Computed values

formula & system & method & remark & result \\
\hline
excess hydrogen atom in a-Ta$_{75}$Si$_{25}$ & ensemble average over cells & r2SCAN & this method missed its lab check on diffusion barriers; a learned potential made the glass & zero-point correction to the solution energy at the most stable site (from H2 gas) 0.07 eV; zero-point correction to the activation energy of permeation (from H2 gas) 0.07 eV; zero-point correction to the activation energy of diffusion 0.00 eV \\
excess argon atom in a-TaN & ensemble average over cells & r2SCAN & not checked against measurements; a most stable site has a host atom moved to another place, and a lower one may have been missed; a learned potential made the glass & zero-point correction to the solution energy at the most stable site (from Ar gas) 0.04 eV \\
an extra S atom in amorphous Ta4N5 & mean over cells & r2SCAN & not checked against measurements; a most stable site has a host atom moved to another place, and a lower one may have been missed; a site's energy may be too low, if the glass itself settled; a learned potential made the glass & zero-point correction to the solution energy at the most stable site (from triplet S2 gas) 0.04 eV \\